HSE06@PBE predicts that HfWO5 (I4mm) has a calculated electronic band gap of 3.30 eV.

PET-OMAD-S (machine-learned potential) predicts that WReSTe3 (#156) (remark: doubtful: it includes the strain energy of another functional's geometry) has an enthalpy of formation of 0.00 eV atom⁻¹.